DFT results

According to r2SCAN+rVV10, wurtzite GaN with Mg on 8.33% of the cation sites and Sn on 8.33% of the cation sites (stress-free, one quasi-random Ga40Mg4Sn4N48 cell, uniform polarization reversal through the layered hexagonal structure) (remark: not checked against measurements) has a switching barrier of 400.8 meV per formula unit, an energy of the reversed state relative to the start, with the dopants left in place of 1.5 meV per formula unit and a spontaneous polarization (half the charge switched along c) of 129.7 μC/cm².

According to r2SCAN meta-GGA, polar orthorhombic (Pca21) Hf0.5Zr0.5O2 with Ba on 3.12% of the cation sites and Ta on 6.25% of the cation sites (stress-free, one quasi-random Zr15Hf14Ta2BaO64 cell, uniform polarization reversal through the tetragonal structure) (remark: not checked against measurements; the band's highest image may be no saddle) has a switching barrier of 52.5 meV per formula unit.

At the DFT (PBEsol) level, yttrium-doped Hf0.5Zr0.5O2 in the polar Pca2_1 phase, Y on 12.5% of cation sites with compensating V_O on 3.12% of O sites ((001) film, biaxial strain ε = +2%, one Hf14Zr14Y4O62 quasirandom cell, lowest-lying unconstrained +P to −P path found, 32 f.u.) (remark: not checked against measurements) shows a switching barrier of 28.7 meV per formula unit.

At the DFT-LDA level, calcium-doped Hf0.25Zr0.75O2 in the polar Pca2_1 phase, Ca on 3.12% of cation sites with compensating V_O on 1.56% of O sites (0 GPa, one Zr24Hf7CaO63 quasirandom supercell, spatially uniform +P to −P switching, tetragonal pathway) (remark: not checked against measurements) shows a switching barrier of 33.2 meV per formula unit, an energy of the reversed state relative to the start, with the dopants left in place of 14.8 meV per formula unit and a spontaneous polarization (half the charge switched along c) of 51.1 μC/cm².

At the DFT (PBEsol) level, polar orthorhombic (Pca21) HfO2 with Ca on 3.12% of the cation sites and W on 3.12% of the cation sites (stress-free, one quasi-random Hf30CaWO64 cell, uniform polarization reversal through the tetragonal structure) (remark: not checked against measurements; probably an upper bound) shows a switching barrier of 64.0 meV per formula unit.

At the HSE06 on r2SCAN+rVV10 geometries level, Mg-Ti co-doped wurtzite AlN with 16.7% Mg and 16.7% Ti on the cation sites ((0001) epitaxial film, biaxial strain of -2%, alloy modelled by one Al32Mg8Ti8N48 SQS, spatially uniform P reversal passing through hexagonal BN-like layers) (remark: not checked against measurements) shows a switching barrier of 407.0 meV per formula unit.

According to DFT (PBEsol), Zn-Ge co-doped wurtzite AlN with 12.5% Zn and 12.5% Ge on the cation sites (zero stress, one Al36Zn6Ge6N48 SQS supercell, best unconstrained minimum-energy path found for switching 48 f.u.) (remark: not checked against measurements) has a switching barrier of 86.4 meV per formula unit.

At the r2SCAN meta-GGA level, polar orthorhombic (Pca21) Hf0.5Zr0.5O2 with Sn on 6.25% of the cation sites ((001) film at -2% biaxial strain, one quasi-random Hf15Zr15Sn2O64 cell, uniform polarization reversal through the tetragonal structure) (remark: not checked against measurements) shows a switching barrier of 67.6 meV per formula unit, an energy of the reversed state relative to the start, with the dopants left in place of 1.1 meV per formula unit and a spontaneous polarization (half the charge switched along c) of 57.5 μC/cm².

According to r2SCAN+rVV10, polar orthorhombic (Pca21) ZrO2 with Y on 6.25% of the cation sites and Mo on 3.12% of the cation sites (stress-free, one quasi-random Zr29Y2MoO64 cell, uniform polarization reversal with oxygen crossing the cation planes, through Pbcm) (remark: not checked against measurements) has a switching barrier of 126.1 meV per formula unit, an energy of the reversed state relative to the start, with the dopants left in place of 1.5 meV per formula unit and a spontaneous polarization (half the charge switched along c) of 66.8 μC/cm².

At the DFT-LDA level, indium-doped wurtzite GaN (16.7% of cation sites) ((0001) film, biaxial strain ε = +2%, one Ga40In8N48 quasirandom cell, lowest-lying unconstrained +P to −P path found, 48 f.u.) (remark: not checked against measurements) shows a switching barrier of 107.0 meV per formula unit.

According to HSE06 on r2SCAN+rVV10 geometries, wurtzite GaN with Sr on 25% of the cation sites and Hf on 25% of the cation sites (stress-free, one quasi-random Ga24Sr12Hf12N48 cell, uniform polarization reversal through the layered hexagonal structure) (remark: not checked against measurements) has a switching barrier of 195.5 meV per formula unit.

According to DFT (PBEsol), HfO2 (polar orthorhombic, No. 29) doped with Sr and Mo on 6.25% and 6.25% of the cation sites respectively (zero stress, one Hf28Sr2Mo2O64 SQS supercell, best unconstrained minimum-energy path found for switching 32 f.u.) (remark: not checked against measurements; the saddle is unconfirmed) has a switching barrier of 14.9 meV per formula unit.

At the r2SCAN+rVV10 level, wz-Zn0.67Mg0.33O with Zr and compensating vacancies on 2.08% and 2.08% of the cation lattice sites, respectively (zero stress, one Zn30Mg16ZrO48 SQS supercell, best unconstrained minimum-energy path found for switching 48 f.u.) (remark: not checked against measurements) shows a switching barrier of 23.5 meV per formula unit.

According to HSE06 on r2SCAN+rVV10 geometries, ZrO2:(Al,Cl) in the polar Pca2₁ phase, 3.12% cation-site Al and 1.56% anion-site Cl (0 GPa, one Zr31AlO63Cl quasirandom supercell, spatially uniform +P to −P switching, tetragonal pathway) (remark: not checked against measurements) has a switching barrier of 33.6 meV per formula unit.

According to r2SCAN meta-GGA, scandium-doped HfO2 in the polar Pca2_1 phase, Sc on 12.5% of cation sites with compensating V_O on 3.12% of O sites (film orientation (111), biaxial strain +2%, one Hf28Sc4O62 SQS, switching path: uniform, via Pbcm, oxygen through the cation planes) (remark: not checked against measurements) has a switching barrier of 164.8 meV per formula unit, an energy of the reversed state relative to the start, with the dopants left in place of 0.8 meV per formula unit and a spontaneous polarization (half the charge switched along c) of 68.4 μC/cm².

According to DFT (PBEsol), polar orthorhombic (Pca21) Hf0.5Zr0.5O2 with Ba on 3.12% of the cation sites and compensating vacancies on 1.56% of the O sites ((111) film at 0% biaxial strain, one quasi-random Zr16Hf15BaO63 cell, uniform polarization reversal through the tetragonal structure) (remark: not checked against measurements) has a switching barrier of 64.7 meV per formula unit, an energy of the reversed state relative to the start, with the dopants left in place of 47.1 meV per formula unit and a spontaneous polarization (half the charge switched along c) of 48.8 μC/cm².